Simulation summary

Sr4Pd5Zn3 (P-6m2), Cu-on-Pd substitution (site 2 of 4), 1 in 15 by GGA-PBEsol -> average DOS within approximately ±0.4 eV of the Fermi level 0.416 states/eV per atom
Heusler HfNi2Al, neutral vacant Al site, 32-atom cell, from the pure elements by PET-OMat-S (machine-learned potential) -> formation energy 3.14 eV
Ba4Au2AsP (P2/m), S-on-P substitution, 1 in 4 by GGA-PBEsol -> ΔE_sub -2.12 eV
NbPtCu3Ni (R3m) by DFT-LDA (remark: doubtful: it includes the strain energy of another functional's geometry) -> formation energy referenced to the F-43m phases of NbPtCu4 and NbPtNi4 -1.125 meV/atom
(001)-oriented Hf2Co4Ga3 surface (C2/m), 7.8 Å film by HSE -> total magnetic moment per atom 0.63 μB per atom
Y2Cu2Ga (Cmmm) by GGA-PBEsol -> Debye temperature from elastic constants 263.1 K
Cs2KZrOF5 (I4mm), neutral vacant F site (6-fold site), 30-atom cell by r²SCAN (remark: doubtful: two programs disagree under PBEsol) -> total spin moment per cell 1 μ_B
(100)-oriented EuAu2Ge2 surface (I4/mmm), 4.4 Å film by LDA+U+SOC -> average DOS within approximately ±0.2 eV of the Fermi level 0.589 states/eV per atom, max. atomic spin moment ms 6.736 μ_B, magnitude of the largest atomic orbital magnetic moment 0.017 μ_B
Si2AsNO (P21) by TM -> median photon energy of the optical transitions 5.694 eV
GaAl4P2Sb3 (Imm2) by B3LYP -> calculated bandgap 1.77 eV
Sc3Ga2N5, (001) film, about 8 Å thick ({110} on the underlying cubic axes), with As for the outermost N by r²SCAN -> work function Φ 4.58 eV
MgZnSSe (R3m), (11-20) surface, 8.0 Å film by GGA-PBEsol -> surface formation energy 0.52 J/m2
EuPtSi (P213), neutral vacant Pt site, 24-atom cell, from the pure elements by r²SCAN -> formation energy 3.42 eV
Pt8In (I4/mmm), (100) surface, 4.2 Å film by HSE -> calculated bandgap 0.00 eV
(11-20)-oriented KLi2LuSb2 surface (P-3m1), 9.2 Å film by HSEsol (remark: doubtful: it includes the strain energy of another functional's geometry) -> surface formation energy 0.51 J/m2
(100)-oriented Co2Pd2Ni5 surface (C2/m), 10.2 Å film by EAM (force field) -> surface formation energy 2.13 J/m2
YGa2AlN4 (Pmm2), neutral vacant Ga site, 32-atom cell by r²SCAN -> total spin moment per cell 3 μ_B, max. atomic spin moment ms 0.654 μ_B
YVOSe2 (C2/m), neutral vacant Se site (3-fold site), 30-atom cell, from the pure elements by r²SCAN -> formation energy 3.39 eV
Ga4Te2SeS, two-dimensional (2D) nanosheet by r²SCAN -> calculated largest energy gap near the Fermi level 1.877 eV, calculated electronic gap between occupied and empty levels 1.877 eV
Zr2Ni2Li (P4/mbm) by HSE -> average DOS within approximately ±0.4 eV of the Fermi level 0.536 states/eV per atom
La2Cu2O5 (Pbam), Fe-on-Cu substitution, 1 in 8 by HSE -> average DOS within approximately ±0.4 eV of the Fermi level 0.010 states/eV per atom, total spin moment per cell 3 μ_B, max. atomic spin moment ms 3.861 μ_B
Ba2Ag4SnGe3 (P-4m2), neutral vacant Ag site (site 2 of 3), 40-atom cell, from the pure elements by rVV10 (remark: doubtful: it includes the strain energy of another functional's geometry) -> formation energy 0.90 eV
ZrCo4Au (F-43m), Pt substituting for Co, 1 in 16 by GGA-PBEsol -> ΔE_sub -0.59 eV
cobalt(III) selenide (Co2Se3), (0001) surface slab, about 10 Å thick by PBEsol+DMFT -> long-time d-shell moment in the paramagnet (maximum over sites) 0.733 μ_B, max. instantaneous d moment 1.573 μ_B, quasiparticle mass renormalization 1.553
Be3HgMg2Te6 (Cm) by HSE -> a 7.344 Å, lattice parameter b 4.249 Å, lattice parameter c 21.51 Å, density 5.154 g/cm3, nearest-neighbor distance averaged over all atoms 2.555 Å, average distance from Mg to its 4 nearest neighbors 2.734 Å
Ti4TaGe3 (I4/mcm), neutral vacant Ta site, 32-atom cell by r²SCAN+SOC -> average DOS within approximately ±0.4 eV of the Fermi level 0.783 states/eV per atom
(100)-oriented MgCd2O3 surface (Cmc21), 5.3 Å film by GGA-PBEsol -> calculated direct band gap 1.381 eV
Zr8In2C3N3 (P-3m1), neutral vacant C site (site 1 of 2), 48-atom cell, from the pure elements by HSE (remark: doubtful: it includes the strain energy of another functional's geometry) -> formation energy 1.94 eV
Ba6Pd2Zn (P-31m), (11-20) surface, 3.9 Å film by HISS -> work function Φ 2.29 eV
(001)-oriented NdScGe surface (I4/mmm), 7.9 Å film by r²SCAN -> average DOS within approximately ±0.2 eV of the Fermi level 1.854 states/eV per atom, degree of spin polarisation around EF 90.15 %, max. atomic spin moment ms 3.420 μ_B
V6RhGa (Pm-3) by HSE -> average DOS within approximately ±0.4 eV of the Fermi level 0.691 states/eV per atom
NbRu2Ni (P4/mmm) by r²SCAN -> average DOS within approximately ±0.4 eV of the Fermi level 0.780 states/eV per atom